Calculations on the (112̄0) surface of CaNi₂Ga in P6₃/mmc (10.2 Å slab) with r²SCAN yield a work function φ of 3.86 eV.

With mBEEF, we obtain for the (110) surface of B2 LiTl (21.7 Å slab) a work function φ of 3.67 eV.

With WC, we obtain for the (100) surface of CaGa₂Al₂ in P4/nmm (6.4 Å slab) a work function φ of 4.07 eV.

Calculations on the (101) surface of NbNi in P4/mmm (13.2 Å film) with LDA yield a work function φ of 4.89 eV.

With rVV10, we obtain for a 2D form of Zr₃NbTe₈ in R3̄m (2 ML) (remark: doubtful) a work function φ of 4.91 eV.

Calculations on a sheet of ZrTeHI in R3m (4 layers) with LDA (remark: doubtful) yield a work function φ of 3.14 eV.

Calculations on the (112̄0) surface of Pd₂NiSb₆ in P3̄1m (13.2 Å slab) with SCAN+rVV10 yield a work function φ of 4.74 eV.

Calculations on the (100) surface of Zr4Ru in I4/m (11.7 Å film) with HSE yield a work function φ of 3.60 eV.

With HSE, we obtain for the (010) surface of TiW3 in Immm (8.9 Å film) a work function φ of 4.86 eV.

With GGA-PBEsol, we obtain for the (100) surface of FrNa₂Bi in Pmmn (8.2 Å slab) (remark: doubtful) a work function φ of 3.06 eV.

Calculations on the (100) surface of Ti₂Bi in I4/mmm (4.1 Å slab) with BEEF-vdW (remark: doubtful: the cells may differ in a second way, such as a distortion that only some of them made, so their differences needn't come from the stated change) yield a work function φ of 4.02 eV.

Calculations on the (110) surface of Au₂AgZn in P4/mmm (8.5 Å slab) with r²SCAN yield a work function φ of 4.57 eV.

Calculations on a thin (010)-oriented layer of Ru₂CuAl₃ (~12 Å thick ({110} of the parent cubic lattice), outermost Ru replaced by Ir) with HISS yield a work function φ of 4.77 eV.

Calculations on the (101̄1) surface of Sr₄In₂Ga in R3̄m (4.8 Å slab) with HSEsol yield a work function φ of 2.43 eV.

Calculations on the (110) surface of MgScZnIn in F-43m (16.8 Å film) with r²SCAN yield a work function φ of 4.18 eV.

With BEEF-vdW, we obtain for the (110) surface of Ni₂AgCuIn₈ in P422 (4.6 Å slab) a work function φ of 4.32 eV.

With WC, we obtain for the (110) surface of AgIn₄ in I4/mmm (4.6 Å slab) a work function φ of 3.94 eV.

Calculations on the (112̄0) surface of V₂CGe in P6₃/mmc (5.9 Å slab) with HSE yield a work function φ of 4.13 eV.

With TASK, we obtain for the (100) surface of TaNb₂Al₉ in C2/m (8.6 Å slab) a work function φ of 3.93 eV.

Calculations on the (101̄1) surface of LaAl₂C₂ in P3̄m1 (8.2 Å slab) with r²SCAN (remark: doubtful) yield a work function φ of 2.32 eV.

With HSEsol, we obtain for the (101) surface of SrLa₃Zn₂ in P4/mmm (14.5 Å slab) a work function φ of 3.03 eV.

Calculations on a (100) film of WPt2Ni (about 10 Å thick ({110} on the underlying tetragonal axes)) with r²SCAN yield a work function φ of 5.38 eV.

Calculations on the (110) surface of CsCl-type ScAu (14.2 Å slab) with r²SCAN yield a work function φ of 3.71 eV.

With r²SCAN, we obtain for the (100) surface of Zr₅NbC₅ in C2/m (4.9 Å slab) a work function φ of 3.42 eV.

Calculations on the (001) surface of TaIrSi in Pnma (14.5 Å film) with HSE yield a work function φ of 4.53 eV.

With HISS, we obtain for a thin (101̄0)-oriented layer of Hf₆CuTe₂ (roughly 13 angstroms thick, using the ordered phase's crystallographic axes, outermost hafnium atoms replaced by titanium) (remark: doubtful: this k-mesh is coarse for a metal) a work function φ of 3.47 eV.

With MS0, we obtain for the (110) surface of SrCaAuAg in F4̄3m (10.5 Å slab) a work function φ of 2.49 eV.

With GGA-PBEsol, we obtain for the (0001) surface of ordered Ga₀.₅Al₀.₅P in R3̄m (12.9 Å slab) a work function φ of 4.46 eV.

Calculations on the (110) surface of CsCl-type OsAl (12.7 Å slab) with optB88-vdW yield a work function φ of 5.15 eV.

Calculations on a 2D form of Nb₂WS₆ in C2/m (2 ML) with LDA yield a work function φ of 5.82 eV.

With GGA-PBEsol, we obtain for a (110) film of YSc2Cu (about 8 Å thick (on the ordered crystal's own axes)) a work function φ of 3.33 eV.

Calculations on the (100) surface of Ag2Zn3Ga2 in C2/m (17.3 Å film) with LDA yield a work function φ of 4.56 eV.